First-principles data

PBE predicts that AuSbTe2 in R-3m has an enthalpy of formation of -0.06 eV atom⁻¹.